Computed values

When Pb impurity at the Σ9 (221)[1-10] symmetric tilt grain boundary in face-centered cubic Al (most favorable segregation site, 1 solute per 0.96 nm²) is calculated with DFT-r2SCAN, the shortest Pb–Al interatomic distance involving the solute is 2.77 Å, the Bader partial charge of the Pb impurity atom is -0.68 e and the Voronoi volume of the Pb solute is 20.4 Å3.